Ba2BiMnS5 [Cmc21] by r2SCAN+rVV10 (remark: may be too low, without LO-TO splitting) -> ω_max 359 cm-1
orthorhombic CuBa2F6 [Cmce, No. 64], at T = 300 K by r²SCAN -> 100 × F_cubic/F_harmonic at classical thermal displacements 23, % of heat-carrying phonon scattering from 4ph processes 22, percentage contribution of tunneling to thermal conductivity 37